Within HSE06, TlPrTe$_2$ (R$\bar{3}$m) is found to have a 600 K intrinsic carrier concentration of 3.7e+15 cm⁻³ and a 900 K intrinsic carrier concentration of 1.5e+17 cm⁻³.
Within r2SCAN+U, orthorhombic perovskite TbCoO$_3$ is found to have an electronic dielectric constant of 6.52, an ε$_{ionic}$ of 9.17, a refractive index n of 2.55, an optical birefringence of 0.059, a sub-bandgap reflectance of 0.191 and an electronic polarizability α$_e$ of 7.96 Å³ per formula unit.
SrCaMnGaO$_5$ (C2) was studied in r2SCAN+U, where its average phonon frequency of the Sr atoms equals 147 cm-1, its average phonon frequency of the Ca atoms equals 215 cm-1, its average phonon frequency of the Mn atoms equals 280 cm-1, its average phonon frequency of the Ga atoms equals 250 cm-1 and its average phonon frequency of the O atoms equals 405 cm-1.
Ba$_3$CrSn$_2$O$_9$ (C2/m) was studied in r2SCAN+U, where its rms displacement of Ba along the a axis at 298 K equals 0.070 Å, its RMS atomic displacement (Ba, b axis, 298 K) equals 0.070 Å, its u$_{rms}$,∥c(Ba, 298 K) equals 0.070 Å, its rms displacement of Cr along the a axis at 298 K equals 0.056 Å, its RMS atomic displacement (Cr, b axis, 298 K) equals 0.058 Å and its u$_{rms}$,∥c(Cr, 298 K) equals 0.058 Å.